Calculations on the recoil ejection of H from the surface of hydroxylated monoclinic HfO2(-111), with 2.3 terminal OH, 2.3 bridging OH and 2.3 H2O per nm² (kick along the outward normal to the H atom, which has 1 H-O bond to the surface and is outermost, 1.31 nm² cell at 0 K) with r²SCAN+rVV10 on r²SCAN geometries (remark: not checked against measurements) yield an energy to remove a neutral H atom to infinity without relaxation of 5.12 eV.